First-principles data

- Ge dangling bond (backed by two Si and one Ge) with N in place of the Ge near the interface of SiO2 on relaxed Si0.25Ge0.75(001), located in Si₀.₂₅Ge₀.₇₅, interface 1 at a distance of 0.9 Å: HISS (remark: one site in one model; the same calculation in HSE06 missed its lab check) (0/-2) charge transition level above the VBM of Si₀.₂₅Ge₀.₇₅ 1.04 eV